Computed values

According to LDA, the point defect Ru_i^× in Ca2RuIr3Si4 (calcium ruthenium iridium silicide) [P-4m2, No. 115] (calculated in a cell of 40 atoms) has a density of states within about 0.4 eV of the Fermi energy of 0.414 states/eV per atom.
According to r²SCAN, a neutral As-on-In antisite in In2Al2P3As [Fmm2] (32-atom cell) has an avg. 1NN radial relaxation around the defect (+ outward, − inward) of -0.001 Å and a max. displacement of host atoms of 0.054 Å.
At the HISS level, La substituting for Y (next to 3 P and 3 Te) in Y8P3Te4Se [R-3m] (1 in 16) shows a density of states within about 0.4 eV of the Fermi energy of 0.307 states/eV per atom.
According to GGA-PBEsol, a (100) slab of LaPd6Te2 (lanthanum palladium telluride) [I4mm, No. 107] (6.2 Å thick film) has a γ_surf of 1.0 J m-2.
According to HSE06, a (001) slab of Mg5Rh4Ga2 intermetallic [P-1, No. 2] (22.4 Å thick film) has a computed VBM–CBM gap of 0.0 eV.
At the HSE06 level, a (001) slab of KZrF5 (potassium zirconium fluoride) [Immm, No. 71] (13.7 Å thick film) shows a computed VBM–CBM gap of 8.1 eV.
At the GGA-PBEsol level, the point defect V_Mo^× (site 2 of 3) in Ta2Mo3CrC6 (tantalum molybdenum chromium carbide) [P3m1, No. 156] (calculated in a cell of 48 atoms) shows a density of states within about 0.4 eV of the Fermi energy of 0.465 states/eV per atom.
According to r2SCANh, AgAuIn2O4 (silver gold indium oxide) [P2/m, No. 10] has a formation energy referenced to the R-3m phases of AgInO2 and AuInO2 of -15.13 meV atom⁻¹.